DFT results

| Crystal | Symmetry | Theory | Remark | Result |
|---|---|---|---|---|
| monoclinic CsTl$_2$CrCl$_6$ | P2$_1$/c, No. 14 | r²SCAN+U+rVV10 | - | Bader volume averaged over Cs sites 38.8 Å^3; Bader volume averaged over Tl sites 31.5 Å^3; Bader volume averaged over Cr sites 9.2 Å^3; Bader volume averaged over Cl sites 30.1 Å^3 |
| monoclinic MnInTeO$_6$ | Pc, No. 7 | r²SCAN+U | - | n(Mn 3d) per atom summed over filled states 4.9; DOS-weighted average of E − E$_{VBM}$ over occupied Mn 3d states -3.83 eV; n(In 5s) per atom summed over filled states 0.5; DOS-weighted average of E − E$_{VBM}$ over occupied In 5s states -6.18 eV; n(In 5p) per atom summed over filled states 0.7; DOS-weighted average of E − E$_{VBM}$ over occupied In 5p states -4.58 eV |
| rhombohedral Ti$_3$PtC | R$\bar{3}$c, No. 167 | r²SCAN | - | crystal density 8.22 g cm⁻³ |
| monoclinic FeNi$_2$ | Cm, No. 8 | r²SCAN | - | Bader volume averaged over Fe sites 10.6 Å^3; Bader volume averaged over Ni sites 11.2 Å^3 |
| tetragonal La$_2$Pt$_3$AuSb$_4$ | P$\bar{4}$m2, No. 115 | r²SCAN | - | real relative permittivity (n² − k²) at 633 nm 3.1; imaginary permittivity ε″ at 633 nm 19 |
| monoclinic TaPd$_2$Cu$_2$ | C2/m, No. 12 | r²SCAN | - | volume-specific absorption cross-section σ$_{abs}$/V of a small sphere in H₂O (400–700 nm) 11 μm²/μm³; volume-specific absorption cross-section σ$_{abs}$/V of a small sphere in H₂O (700–1350 nm) 3.4 μm²/μm³ |
| orthorhombic Y$_3$ScS$_6$ | Pnnm, No. 58 | r²SCAN | - | electron effective mass along c 0.33 mₑ; effective electron mass in the b direction 0.61 mₑ; electron effective mass along the a axis 0.62 mₑ |
| tetragonal La$_5$RuTe$_4$ | I4/m, No. 87 | r²SCAN+rVV10 | - | reflectivity (450 nm) 35 %; reflectivity (550 nm) 34 %; reflectivity (633 nm) 30 %; reflectivity (650 nm) 29 % |
| orthorhombic Cu$_2$SnSeS$_2$ | Cmc2$_1$, No. 36 | r²SCAN | - | reflectivity (450 nm) 28 %; reflectivity (550 nm) 31 %; reflectivity (633 nm) 34 %; reflectivity (650 nm) 34 % |
| orthorhombic La$_3$Pd$_2$Zn$_2$Si$_4$ | Immm, No. 71 | r²SCAN | - | shortest Si–Si bond length 2.41 Å; shortest Pd–Si bond length 2.43 Å; shortest Zn–Si bond length 2.56 Å; shortest La–Pd bond length 3.20 Å; shortest La–Si bond length 3.21 Å |
| trigonal La$_2$PdPtSb$_2$ | P3m1, No. 156 | r²SCAN+rVV10 | metallic, and in good metals electrons carry most of the heat | B/G ratio 2.50; longitudinal sound velocity v$_L$ 3.93 km s⁻¹; transverse elastic wave velocity v$_t$ 2.01 km s⁻¹; Debye velocity 2.25 km s⁻¹; Debye characteristic temperature 229 K; minimum phonon thermal conductivity 0.52 W/m-K |
| Pd2Au | I4/mmm | r²SCAN | - | width of the energy range where the principal components of Re ε differ in sign 0.00 eV; mean interband ε″ (800–2500 nm) 43 |
| monoclinic HoBiBr$_6$ | C2, No. 5 | r²SCAN+rVV10 | - | shortest Ho–Br bond length 2.78 Å; shortest Bi–Br bond length 2.86 Å |
| monoclinic KSnBr$_2$F | P2$_1$/m, No. 11 | r²SCAN+rVV10 | - | volume 27 Å3/atom |
| hexagonal Ba$_5$Ga$_5$Ge | P$\bar{6}$m2, No. 187 | r²SCAN | - | n(Ba 5p) per atom summed over filled states 5.9; DOS-weighted average of E − E$_F$ over occupied Ba 5p states -14.19 eV; n(Ga 4s) per atom summed over filled states 1.2; DOS-weighted average of E − E$_F$ over occupied Ga 4s states -6.01 eV; n(Ga 4p) per atom summed over filled states 2.6; DOS-weighted average of E − E$_F$ over occupied Ga 4p states -2.49 eV |
| tetragonal Sr$_2$YTaO$_6$ | I4/m, No. 87 | r²SCAN | - | VB1–VB2 splitting 0.00 eV |
| tetragonal CaRhPtSi$_2$ | I$\bar{4}$m2, No. 119 | r²SCAN | - | reflectivity (450 nm) 39 %; reflectivity (550 nm) 49 %; reflectivity (633 nm) 59 %; reflectivity (650 nm) 60 % |
| tetragonal La$_2$ScPt$_3$Ga$_4$ | P$\bar{4}$m2, No. 115 | r²SCAN | - | volume 20 Å3/atom |
| rhombohedral KNa$_2$InF$_6$ | R3, No. 146 | r²SCAN | - | n(K 3p) per atom summed over filled states 6.0; DOS-weighted average of E − E$_{VBM}$ over occupied K 3p states -8.96 eV; n(In 5s) per atom summed over filled states 0.4; DOS-weighted average of E − E$_{VBM}$ over occupied In 5s states -3.36 eV; n(In 5p) per atom summed over filled states 0.5; DOS-weighted average of E − E$_{VBM}$ over occupied In 5p states -1.85 eV |
| tetragonal KCuF$_3$ | P4/mbm, No. 127 | r²SCAN | - | B/G ratio 1.97; longitudinal sound velocity v$_L$ 5.15 km s⁻¹; transverse elastic wave velocity v$_t$ 2.83 km s⁻¹; Debye velocity 3.16 km s⁻¹; Debye characteristic temperature 397 K; minimum phonon thermal conductivity 1.1 W/m-K |
| rhombohedral Hf$_2$Pd$_3$Cu$_3$ | R32, No. 155 | r²SCAN | - | mean Bader effective charge Q$_B$ of Hf 1.71 e; mean Bader effective charge Q$_B$ of Pd -0.79 e; mean Bader effective charge Q$_B$ of Cu -0.34 e |
| tetragonal V$_2$CoPtH | P4/mmm, No. 123 | r²SCAN | - | magnitude of e²qQ/h at the Co site 49.8 MHz; maximum cobalt nuclear quadrupole resonance (NQR) frequency 10.6 MHz; zz component of the H electric-field-gradient tensor in its principal axis system -0.50 ×10²¹ V/m²; electric field gradient asymmetry η at the hydrogen nucleus 0.07; magnitude of e²qQ/h at the H site 0.034 MHz; maximum hydrogen nuclear quadrupole resonance (NQR) frequency 0.026 MHz |
| cubic TiIrPdCu | F$\bar{4}$3m, No. 216 | r²SCAN | - | volume 14 Å3/atom |
| rhombohedral ordered CaMg$_{0.5}$Zn$_{4.5}$ | R$\bar{3}$m, No. 166 | r²SCAN | - | Bader volume averaged over Ca sites 13.9 Å^3; Bader volume averaged over Mg sites 8.4 Å^3; Bader volume averaged over Zn sites 19.6 Å^3 |
| orthorhombic Sr$_2$CaNpN$_4$ | Fmm2, No. 42 | r²SCAN | - | Bader volume averaged over Sr sites 16.8 Å^3; Bader volume averaged over Ca sites 13.8 Å^3; Bader volume averaged over Np sites 16.3 Å^3; Bader volume averaged over N sites 16.9 Å^3 |
| monoclinic La$_6$SiSb$_2$Se$_3$ | C2/m, No. 12 | r²SCAN+rVV10 | - | Fermi-level DOS including spin-orbit effects 0.35 per eV per atom |
| Mg3Pd2AuGa3 | P-62m | r²SCAN | - | shortest Pd–Ga bond length 2.60 Å; shortest Au–Ga bond length 2.71 Å; shortest Mg–Pd bond length 2.81 Å |
| orthorhombic SrAs | Immm, No. 71 | r²SCAN+rVV10 | - | n(As 4s) per atom summed over filled states 1.7; DOS-weighted average of E − E$_{VBM}$ over occupied As 4s states -10.63 eV; n(As 4p) per atom summed over filled states 4.5; DOS-weighted average of E − E$_{VBM}$ over occupied As 4p states -2.54 eV |
| orthorhombic ScCu$_2$Zn$_5$ | Immm, No. 71 | r²SCAN | - | CIELAB lightness 82; a* 3; b* value 1; C* (CIELAB color) 4 |
| triclinic C$_8$H$_8$N$_4$S | P$\bar{1}$, No. 2 | r²SCAN+rVV10 | - | mean Bader effective charge Q$_B$ of C 0.19 e; mean Bader effective charge Q$_B$ of H 0.22 e; mean Bader effective charge Q$_B$ of N -0.81 e; mean Bader effective charge Q$_B$ of S -0.01 e |
| orthorhombic RbNbS$_3$ | Cmc2$_1$, No. 36 | r²SCAN+rVV10 | - | calculated bandgap 0.8 eV |
| tetragonal Y$_2$AlSnC | P4/mmm, No. 123 | r²SCAN | - | absorptive part of the interband relative permittivity at 0.5 eV 28; absorptive part of the interband relative permittivity at 0.75 eV 22; absorptive part of the interband relative permittivity at 1 eV 18; absorptive part of the interband relative permittivity at 1.25 eV 19; absorptive part of the interband relative permittivity at 1.5 eV 17; absorptive part of the interband relative permittivity at 2 eV 19 |